Calculated properties

r2SCAN+rVV10 predicts that SnSb2S2Te2 in R3m has a lowest optical phonon at the zone centre (negative if imaginary) of 22.36 cm⁻¹.
DFT (r2SCAN) gives trigonal ordered Mg0.5Hg0.5BeTe2 in P3m1 a lowest optical phonon at the zone centre (negative if imaginary) of 20.70 cm⁻¹.
PET-OMat-S (machine-learned potential) gives trigonal MgSrAu2Zn2 in P-3m1 a lowest optical phonon at the zone centre (negative if imaginary) of 48.93 cm⁻¹.
PET-OMat-S (machine-learned potential) predicts that orthorhombic Ag3Y6Al2In in Immm has a lowest optical phonon at the zone centre (negative if imaginary) of 27.53 cm⁻¹.
DFT (PBEsol) predicts that rhombohedral ordered In0.2Al0.8P0.8As0.2 in R3m (+2% axial strain along [1-100] at fixed cross-section) has a lowest optical phonon at the zone centre (negative if imaginary) of 48.59 cm⁻¹, a mean electronic relative permittivity of 9.067 and a long-wavelength refractive index (mean over directions) of 3.011.
SevenNet-l3i5 (machine-learned potential) gives orthorhombic W3Mn in Cmmm (remark: doubtful: it relaxed to a cell whose proportions differ from the given one's by over 8%) a lowest optical phonon at the zone centre (negative if imaginary) of 72.57 cm⁻¹.
optB88-vdW gives TeBr3 in Cm (at 2 GPa) a lowest optical phonon at the zone centre (negative if imaginary) of 37.33 cm⁻¹.
hybrid DFT (HSE06) gives B2 CoFe (biaxially strained by -2.4% in the (110) plane) a lowest optical phonon at the zone centre (negative if imaginary) of 273.4 cm⁻¹.
DFT (r2SCAN) gives monoclinic MgBiSe2Br in C2/m a lowest optical phonon at the zone centre (negative if imaginary) of 35.52 cm⁻¹, a mean lattice thermal conductivity at 300 K of 1.282 W/(m K) and a mean lattice thermal conductivity at 300 K with a single isotope of each element of 1.293 W/(m K).
DFT (PBEsol) predicts that TlAu2Sb in Pm has a lowest optical phonon at the zone centre (negative if imaginary) of 35.82 cm⁻¹.
DFT (r2SCAN) gives rhombohedral CsBiS2 in R3m a lowest optical phonon at the zone centre (negative if imaginary) of 36.13 cm⁻¹, a mean electronic relative permittivity of 6.949 and a long-wavelength refractive index (mean over directions) of 2.636.
PET-OMat-S (machine-learned potential) predicts that MgNi2In in P63/mmc has a lowest optical phonon at the zone centre (negative if imaginary) of 89.16 cm⁻¹.
DFT (r2SCAN) gives trigonal TiGe2O6 in P-31m a lowest optical phonon at the zone centre (negative if imaginary) of 165.1 cm⁻¹, a mean electronic relative permittivity of 5.313, a long-wavelength refractive index (mean over directions) of 2.305 and a birefringence (extraordinary less ordinary index) of 0.083.
HSE12 predicts that cubic MoAl in Fd-3m has a lowest optical phonon at the zone centre (negative if imaginary) of 183.7 cm⁻¹.
hybrid DFT (HSE06) gives tetragonal MgPtPd2 in P4/mmm a lowest optical phonon at the zone centre (negative if imaginary) of 120.7 cm⁻¹.
r2SCAN+D3(BJ) predicts that Sn3Se4Te2 in P-3m1 has a lowest optical phonon at the zone centre (negative if imaginary) of 17.05 cm⁻¹.
r2SCAN+rVV10 gives monoclinic ordered Sn0.25Ge0.75Se0.25Te0.75 in Pm a lowest optical phonon at the zone centre (negative if imaginary) of 24.72 cm⁻¹.
r2SCAN+D3(BJ) gives monoclinic ScAlCl6 in C2 a lowest optical phonon at the zone centre (negative if imaginary) of 91.71 cm⁻¹.
rVV10 predicts that rhombohedral GeSb2Se4 in R-3m (uniaxially strained by -2.25% along [0001]) has a lowest optical phonon at the zone centre (negative if imaginary) of -31.52 cm⁻¹.
DFT (r2SCAN) predicts that tetragonal ordered GaAs0.25Sb0.75 in I-42m has a lowest optical phonon at the zone centre (negative if imaginary) of 63.21 cm⁻¹.
hybrid DFT (HSE06) gives cubic PtPdSi in F-43m a lowest optical phonon at the zone centre (negative if imaginary) of 179.8 cm⁻¹.
DFT (PBEsol) gives 8H-ZnS in P63mc a lowest optical phonon at the zone centre (negative if imaginary) of 33.23 cm⁻¹.
MACE-MPA-0 (machine-learned potential) predicts that tetragonal ordered Mg0.75Cd0.125Zn0.125Se in P4/mmm has a lowest optical phonon at the zone centre (negative if imaginary) of -43.02 cm⁻¹.
r2SCAN+D3(BJ) predicts that rhombohedral niobium(IV) telluride in R3m has a lowest optical phonon at the zone centre (negative if imaginary) of 100.8 cm⁻¹.